Compound; System; Method; Remark; ¹³C isotropic hyperfine parameter a_iso [MHz]; ¹³C anisotropic hyperfine parameter b (A∥ = a + 2b) [MHz]; Voronoi atomic spin population ρ [electrons]; net s-electron spin within the atom's projector augmented-wave sphere [electrons]; Spin-up minus spin-down p occupation in the atom's PAW sphere [electrons]
4H-silicon carbide; cobalt-for-silicon substitution, 4H polytype, charge -1, spin 2, on the hexagonal site of Si, about Cs symmetry, nucleus: C with 3 Si at 1.84 to 1.85 Å and 1 Co at 2.00 Å, 2.0 Å from the atom with the most spin; HSE06; the ground state is unsure; 9.72; 3.59; 0.160; 0.007; 0.073